formula & symmetry & system & method & remark & result & observed \\
\hline
YInGa2N4 & I-4, #82 & - & DFT (r2SCAN) & - & lattice constant a 4.891 Å; lattice constant c 9.269 Å; density 5.980 g/cm³; mean distance to the nearest neighbour 2.025 Å & - \\
InAl3PSb3 & R3m, #160 & - & PET-MAD-S 1.6 (machine-learned potential) & - & volume 28.5 Å³/atom & - \\
Sr2Ir2GaSi & P4mm, #99 & - & MS2 & - & density of states within about 0.2 eV of the Fermi level 0.512 states/eV per atom & - \\
La2InSi & Fm-3m, #225 & - & SevenNet-0 (machine-learned potential) & doubtful: the cell is unstable against strain in DFT & elastic constant C11 46.00 GPa; elastic constant C12 51.90 GPa; elastic constant C44 10.08 GPa & - \\
La3SbAs2 & Immm, #71 & - & PET-OMAD-S (machine-learned potential) & - & formation energy -1.27 eV/atom & - \\
SnHg2Zn2Te5 & R3m, #160 & - & r²SCAN+D3(BJ) & - & volume 33.6 Å³/atom & - \\
Ta2NbSi3C6 & P3m1, #156 & - & r²SCAN+D3(BJ) & - & volume 12.1 Å³/atom & - \\
Ti3Nb3C4Si2 & P3m1 & - & hybrid DFT (HSE06) & - & density of states within about 0.4 eV of the Fermi level 0.303 states/eV per atom & - \\
ordered GaP0.2As0.8 & I-4m2, #119 & using the In5PAs4 cell parameters & GFN1-xTB (tight binding) & - & lowest optical phonon at the zone centre (negative if imaginary) 47.61 cm⁻¹ & - \\
HfSeTe & P3m1, #156 & under 3 GPa & rVV10 & without LO-TO splitting & highest zone-center phonon frequency 202 cm-1 & - \\
TaCu2Al & Fm-3m, #225 & - & DFT-PBEsol & doubtful & density of states within about 0.2 eV of the Fermi level 0.577 states/eV per atom & - \\
MgGeSb2 & I-42d & - & PET-OMAD-S (machine-learned potential) & - & lowest optical phonon at the zone centre (negative if imaginary) 35.18 cm⁻¹ & - \\
KRbH2F4 & I422, #97 & under 8 GPa & PBE0 & - & volume 12.4 Å³/atom & - \\
Mg2PbSe4 & I-42m, #121 & - & DD-r²SCANH & - & calculated band gap 1.87 eV & - \\
SnHfO3 & P21/m, #11 & - & DFT-PBEsol & - & transverse speed of sound in a polycrystal 2.610 km/s; elastic Debye temperature 355.8 K & - \\
MoPt & Pmma & - & PET-OMAD-S (machine-learned potential) & without LO-TO splitting & highest zone-center phonon frequency 221 cm-1 & - \\
silicon diselenide (SiSe2) & Ibam, #72 & under 8 GPa & GW (G₀W₀@HSE06) & - & calculated band gap 2.23 eV & SiSe2 (phase not stated) at ambient pressure: band gap 2.4 eV \\
PbSn3Te2Se2 & Cmmm & - & SG4 & - & highest zone-centre vibration of the computed cell 137.3 cm⁻¹ & - \\
MgY2O4 & Fd-3m, #227 & - & DFT (r2SCAN) & - & lowest optical phonon at the zone centre (negative if imaginary) 64.97 cm⁻¹; mean electronic relative permittivity 3.466; long-wavelength refractive index (mean over directions) 1.862; birefringence (extraordinary less ordinary index) 0.000 & - \\
AgPd & P4/mmm, #123 & superlattice with a 3 + 3 repeat & SG4 & - & density of states within about 0.4 eV of the Fermi level 0.904 states/eV per atom & - \\
KLaO2 & P63/mmc, #194 & - & DFT-PBEsol & doubtful & mean electron effective mass 0.99 m_e & - \\
Nb2VAu & P4/mmm, #123 & - & DFT (r2SCAN) & - & volume 16.7 Å³/atom & - \\
Nb3Rh & Pm-3n & +1% uniaxial strain along [110], other dimensions held & DFT (r2SCAN) & - & lowest optical phonon at the zone centre (negative if imaginary) 106.5 cm⁻¹ & - \\
Ta3W2Mo & P3m1, #156 & - & DFT-PBEsol & - & calculated band gap 0.00 eV & - \\